Computed values

HSE06 predicts that NaScGeO4 (I-4) has a theoretical minimum direct energy gap of 5.742 eV. r2SCAN predicts that orthorhombic HgAg2SiSe4 (#31) has a theoretical minimum direct energy gap of 0.412 eV. MACE-MPA-0 (machine-learned potential) gives Nb2AlSb3 (P-4m2) an atomic volume of 20 Å3/atom. r2SCAN+D3(BJ) predicts that SiSeS (P21) has an E_form of -0.7 eV atom⁻¹.